Within RPBE//rev-vdW-DF2, the reaction NH3* + Br* → NH2* + HBr* on Mo(110) (remark: not checked against measurements) is found to have a ΔEr (each adsorbed species calculated separately) of 1.83 eV. CH2C(O)CHC(CH)O(ads) → CH2C(O)CHC(C)O(ads) + H(ads) on the Ru(10-11) surface was studied in rev-vdW-DF2 (remark: not checked against measurements), where its ΔEr (each adsorbed species calculated separately) equals -0.41 eV. the reaction Rh(EtCp)(CO)2* + O* → Rh(cyclo[C(CHCH3)CHCHCHCH])(CO)2* + OH* on Rh(111) was studied in rev-vdW-DF2 (remark: this method puts whole depositions too far uphill; a ligand is bound by another atom than usual), where its ΔEr (each adsorbed species calculated separately) equals -0.52 eV. Ta(CH3O)(a) → Ta(a) + CH3O(a) on the Al3Ta(110) surface terminated by Al was studied in rev-vdW-DF2 (remark: this method puts whole depositions too far uphill), where its ΔEr (each adsorbed species calculated separately) equals 0.57 eV. Within ωB97M-V//r2SCAN+rVV10, the reaction [C4H10O3Si]H* + RuO4 → [C4H10O3Si]ORuO2(OH)* at a full inhibitor layer of butyltrihydroxysilane (bound by Si(nBu)(OH)3 → SiC4H11O3* + H*; 2.8 per nm²) on methylated amorphous SiO2 (a model of SiOCH), with 2.8 Si-CH3 and 1.4 OH per nm² (1.45 nm² cell) (remark: not checked against measurements; one patch of a glass that a learned potential made; the slab may have a lower form) is found to have a ΔE_rxn (separated reactants → adsorbed products) of -2.17 eV.